| Compound | System | Theory | Remark | Result |
|---|---|---|---|---|
| Ir(111), with a quarter layer of O in fcc hollows (2×2) | etch step HF(g) → F (on 1 Ir) + H (on 1 O) (HF splitting its H-F bond, starting over Ir and O), 1.02 nm² cell | r2SCAN+rVV10 | not checked against measurements | energy of adsorption before the reaction step (negative if bound) -0.39 eV; ΔE_rxn (separated reactants → product) -0.51 eV |
| 2×1-reconstructed Si(001), otherwise H-terminated | reaction SiH3Cl(g) → SiH3* + Cl* (dissociative adsorption) at the two atoms of one dimer (bare Si and bare Si), 2.36 nm² cell | RPBE//r2SCAN+rVV10 | not checked against measurements | energy of adsorption before reaction, with negative values for bound states 0.33 eV; reaction energy ΔE, separated reactants → product -1.81 eV |
| hydroxylated α-cristobalite SiO2(101) with 4.9 single silanols per nm² | reaction O-HfCl2(OH)* + H2O → O-HfCl(OH)2* + HCl (co-reactant's ligand exchange; following O-H* + HfCl4 → O-HfCl3* + HCl and then O-HfCl3* + H2O → O-HfCl2(OH)* + HCl; the grafted Hf is bonded to one O and one OH of the surface), 1.63 nm² cell | ωB97M-V//r2SCAN+rVV10 | not checked against measurements | energy of adsorption before reaction, with negative values for bound states -0.81 eV; net reaction energy including product desorption, from separated reactants to separated products 0.29 eV; reaction energy from separated reactants to adsorbed products, before desorption 0.03 eV; desorption energy of the gas-phase product 0.26 eV |
| Si0.5Ge0.5(100)-(2×1), with one F on each dimer atom | etch step F2(g) → F (on a further Si) + F (on its neighbour Ge and a further Si), with the surface's Ge-Si parted (the first reaction of F2 near the Ge-Ge back bond of (*Ge)2GeF2; once the site has reacted with 1 F2), 1.22 nm² cell | rev-vdW-DF2//r2SCAN+rVV10 | not checked against measurements; one random arrangement of the alloy | energy of adsorption before the reaction step (negative if bound) -0.11 eV; ΔE_rxn (separated reactants → product) -5.65 eV |
| GaAs(110), with one OH on each top Ga and one H on each top As | etch step *Ga + *AsH2 + HCl(g) → *Ga-Cl + AsH3(g) (HCl turning AsH2 into AsH3; once the site has reacted with 1 HCl), 1.35 nm² cell | rev-vdW-DF2//r2SCAN+rVV10 | not checked against measurements; other bonds change too; the surface is metastable, as it has a lower form | energy of adsorption before the reaction step (negative if bound) -0.65 eV; overall reaction energy at the most favorable site found, separated reactants to separated products -0.36 eV |
| bare anatase TiO2(101) | etch step HBr(g) → Br (on 1 Ti) + H (on 1 O) (HBr splitting its H-Br bond, starting over Ti and O), 1.16 nm² cell | ωB97M-V//r2SCAN+rVV10 | not checked against measurements | energy of adsorption before the reaction step (negative if bound) -0.44 eV; ΔE_rxn (separated reactants → product) -1.07 eV |
| α-Al2O3(0001), hydroxylated, 15.3 bridging OH groups/nm² | reaction O-H* + ZrCp(NMe2)3 → O-Zr(C5H5)(NMe2)2* + HNMe2 (first ligand exchange), 1.37 nm² cell | r2SCAN+rVV10 | not checked against measurements | energy of adsorption before reaction, with negative values for bound states -1.04 eV; net reaction energy including product desorption, from separated reactants to separated products -0.72 eV; reaction energy from separated reactants to separated products, best site found -1.34 eV; reaction energy from separated reactants to adsorbed products, before desorption -0.32 eV |
| dimerized Ge(100)-(2×1) with one terminal Ge-H bond per dimer atom | etch step (*Ge)2(*GeH)GeH + HCl(g) → (*Ge)2(*GeH)GeCl + H2(g) (HCl replacing H), 1.28 nm² cell | rev-vdW-DF2//r2SCAN+rVV10 | not checked against measurements | energy change on adsorption of the intact reactant (negative if bound) -0.21 eV; reaction energy ΔEr (free reactants → free products) -0.74 eV; reaction energy from separated reactants to adsorbed products -0.80 eV; desorption energy E_des of the volatile product 0.06 eV |
| bare TiN(100) | etch step *NH + HF(g) → F (on 1 Ti) + *NH-H (HF splitting its H-F bond; once the site has reacted with 1 HF), 1.16 nm² cell | RPBE//r2SCAN+rVV10 | not checked against measurements | energy of adsorption before the reaction step (negative if bound) -0.64 eV; ΔE_rxn (separated reactants → product) -0.30 eV |
| H-covered 4H-SiC(000-1) | reaction NH3(g) + H* → NH2* + H2(g) (exchange with a surface group; the two bonds swap partners) at a surface C atom, 0.98 nm² cell | RPBE//r2SCAN+rVV10 | not checked against measurements | energy of adsorption before reaction, with negative values for bound states 0.06 eV; net reaction energy including product desorption, from separated reactants to separated products 1.47 eV; reaction energy from separated reactants to adsorbed products, before desorption 1.48 eV; desorption energy of the gas-phase product -0.02 eV |
| OH-functionalized amorphous Ta2O5 (4.7 groups/nm²) | reaction O-H* + HfCl4 → O-HfCl3* + HCl (first ligand exchange), 1.27 nm² cell | r2SCAN+rVV10 | not checked against measurements; one patch of a glass that a learned potential made | energy change on reactant adsorption (adsorbed minus separated) -2.26 eV; overall reaction energy at the most favourable site found (isolated reactants → isolated products) -1.65 eV; reaction energy from isolated reactants to adsorbed products (before desorption) -1.81 eV |
| otherwise H-covered Si0.75Ge0.25(001)-2×1, strained to the lattice of Si (−1.0%) | reaction Ge2H6(g) → GeH3* + GeH3* (dissociative adsorption) at the two atoms of one dimer (bare Ge and bare Ge), 2.36 nm² cell | HSE06-D3(BJ)//r2SCAN+rVV10 | not checked against measurements; one random arrangement of the alloy | energy of adsorption before reaction, with negative values for bound states -0.72 eV; energy change from the separated reactants to the product, at the best site located -2.43 eV |